Calculated properties

[PBEsol] Ca8N2P2TeSe (Amm2): formation energy = -1.3 eV/atom
[r2SCAN+D3(BJ)] RhK2O2F (P-3m1): formation energy = -1.8 eV/atom
[r2SCAN] AlGa2Tl2As5 (I-4m2): formation energy = -0.3 eV/atom
[mBEEF] WAu (Cmme): formation energy = 0.2 eV/atom
[r2SCAN] Ga2InBAs4 (R3m): formation energy = -0.1 eV/atom
[PET-OMAD-S (machine-learned potential)] SnHgK2SSe3 (Cm): formation energy = -0.7 eV/atom
[PBEsol] Hg2Zn3MgS5Se (Cm): formation energy = -0.7 eV/atom
[HSE06] NiRu (P-3m1) (remark: doubtful: it includes the strain energy of another functional's geometry): formation energy = 0.2 eV/atom
[HSE06] PbSnZrBa3O9 (P3m1): formation energy = -2.5 eV/atom
[PET-OMAD-S (machine-learned potential)] ordered Cs0.75Rb1.25S (Pm): formation energy = -1.0 eV/atom
[r2SCAN] Ni2TiCoN (P4/mmm) (remark: doubtful): formation energy = -0.1 eV/atom
[TPSS] Be3MgSe3Te (Pmm2): formation energy = -0.8 eV/atom
[r2SCAN] YbNi4Au (F-43m) (remark: doubtful): formation energy = -0.3 eV/atom
[LDA] In2Sc2C (R-3m) (remark: doubtful: it includes the strain energy of another functional's geometry): formation energy = -0.5 eV/atom
[PBEsol] ordered SnS0.25Te0.75 (C2/m): formation energy = -0.3 eV/atom
[rVV10] SbAs2P9 (P1): formation energy = 0.1 eV/atom
[LDA] NaNSe3 (R-3c) (remark: doubtful: it includes the strain energy of another functional's geometry): formation energy = 0.2 eV/atom
[vdW-DF3-opt1] SrSiF6 (R-3): formation energy = -3.6 eV/atom
[r2SCAN+D3(BJ)-ATM] MgPt3O8 (R-3m): formation energy = -0.8 eV/atom
[PET-MAD-S 1.6 (machine-learned potential)] ordered ZnS0.2Te0.8 (R3m): formation energy = -0.6 eV/atom
[AM05] Pd2VNb (P4/mmm): formation energy = -0.3 eV/atom
[HSE06] In2PBi (I-42d): formation energy = -0.2 eV/atom
[r2SCAN] Al3MoY4 (I4/mmm): formation energy = -0.3 eV/atom
[r2SCAN] RbLi2PS4 (I-42m): formation energy = -1.1 eV/atom